Simulation summary

With PBEsol, we obtain for O$_{3}$SnZn (C2/m) a volume of 13.5 Å³/atom.